Simulation summary

r2SCAN+rVV10//rev-vdW-DF2 gives BN* + * → B* + N* on Mo(321), with * a surface site (remark: the same calculation in rev-vdW-DF2 missed its lab check) a forward activation barrier from the adsorbed reactant of 1.62 eV. rev-vdW-DF2 predicts that the reaction CH3CHNHCH3* → CH3CNHCH3* + H* on Ir(111) (remark: this method missed its lab check) has a forward activation barrier from the adsorbed reactant of 0.46 eV. optB88-vdW//rev-vdW-DF2 gives the surface reaction CHOH_ads → HCO_ads + H_ads on NiSi(111), Ni/Si termination (remark: the same calculation in rev-vdW-DF2 missed its lab check) a forward activation barrier from the adsorbed reactant of 0.50 eV. r2SCAN+rVV10//rev-vdW-DF2 predicts that the decomposition AlHBr* → AlH* + Br* over Al-terminated γ-TiAl(110) (remark: the same calculation in rev-vdW-DF2 missed its lab check; the slab's lower magnetic state isn't used) has a forward activation barrier from the adsorbed reactant of 0.27 eV. rev-vdW-DF2 gives the reaction cyclo[CH(Si)CHCHCHCH]* → (Cp)* + Si* on Si-terminated TaSi2(10-12) (remark: this method missed its lab check) a forward activation barrier from the adsorbed reactant of 1.03 eV. optB88-vdW//rev-vdW-DF2 gives the reaction TiCpCl* → TiCl* + (Cp)* on Si-terminated C54-TiSi2(111) (remark: the same calculation in rev-vdW-DF2 missed its lab check; the saddle is mainly another motion than the bond's breaking) a forward activation barrier from the adsorbed reactant of 1.26 eV. r2SCAN+rVV10//rev-vdW-DF2 gives surface decomposition of Cu(C₂H₅)* to Cu(C₂H₄)* + H* on the Al termination of θ-CuAl₂(001) (remark: the same calculation in rev-vdW-DF2 missed its lab check; the barrier may be too low, as DFT didn't follow the whole path) a forward activation barrier from the adsorbed reactant of 0.71 eV. optB88-vdW//rev-vdW-DF2 predicts that CCHCHCHCC(a) → CCHCHCHC(a) + C(a) on the rhodium (111) surface (remark: the same calculation in rev-vdW-DF2 missed its lab check) has a forward activation barrier from the adsorbed reactant of 0.92 eV. rev-vdW-DF2 predicts that H atom transfer from adsorbed CH₃C to the Al-terminated RuAl(100) surface, leaving CH₂C* (remark: this method missed its lab check) has a forward activation barrier from the adsorbed reactant of 0.70 eV. RPBE//rev-vdW-DF2 predicts that the dissociation step *Si(CH₃)₃(OH) → *Si(CH₃)₃ + *OH on the (0001) facet of Ru has a forward activation barrier from the adsorbed reactant of 1.47 eV and an ETS − E(gas-phase reactant) of 1.55 eV. optB88-vdW//rev-vdW-DF2 gives the reaction Mo(N(CH3)2)4* → Mo(N(CH3)2)3* + N(CH3)2* on Si-terminated tetragonal MoSi2(112) precovered with 3.6 N(CH3)2 per nm² (1.65 nm² cell) (remark: the same calculation in rev-vdW-DF2 missed its lab check on clean surfaces' barriers; DFT didn't follow the whole path) a forward activation barrier from the adsorbed reactant of 2.31 eV and an ETS − E(gas-phase reactant) of 1.33 eV. RPBE//rev-vdW-DF2 gives Ir(CH₂CHCH₂)(CH₂CCH₂)* → Ir(CH₂CHCH₂)* + CH₂CCH₂* on Si-terminated IrSi(011) (b < a < c) a forward activation barrier from the adsorbed reactant of 0.77 eV. rev-vdW-DF2 gives Ti(C₂H₄)I₃(ads) → TiI₃(ads) + C₂H₄(ads) on Al₃Ti(110) with Al termination (remark: this method missed its lab check; the program warned about an electronic state) a forward activation barrier from the adsorbed reactant of 0.41 eV. RPBE//rev-vdW-DF2 gives SiH₂F₂* -> SiHF₂* + H* on PtSi(011) with Si termination, in the b < a < c setting (remark: the reactant is unbound in this method, so this means little) a forward activation barrier from the adsorbed reactant of 0.34 eV. optB88-vdW//rev-vdW-DF2 predicts that the reaction CH3CH(CH3)CH3* → CH3CH(CH2)CH3* + H* on Al/Ir-terminated IrAl(110) (remark: the same calculation in rev-vdW-DF2 missed its lab check) has a forward activation barrier from the adsorbed reactant of 0.85 eV and an ETS − E(gas-phase reactant) of 0.30 eV. optB88-vdW//rev-vdW-DF2 gives the surface reaction COH_ads → CO_ads + H_ads on CoSi(100), Co/Si termination (remark: the same calculation in rev-vdW-DF2 missed its lab check; the saddle has no imaginary mode on a rigid slab; the saddle is mainly another motion than the bond's breaking) a forward activation barrier from the adsorbed reactant of 0.25 eV. optB88-vdW//rev-vdW-DF2 gives H atom transfer from adsorbed CCHC to the Al-terminated Al₃Ta(110) surface, leaving CCC* (remark: the same calculation in rev-vdW-DF2 missed its lab check) a forward activation barrier from the adsorbed reactant of 1.36 eV.